DFT results

[LAK] Al2In6Sb7As [Cm, monoclinic] (remark: doubtful: it includes the strain energy of another functional's geometry): excess enthalpy over a mechanical mixture of Fmm2 In8Sb7As and Fmm2 Al8Sb7As = 7.227 meV atom⁻¹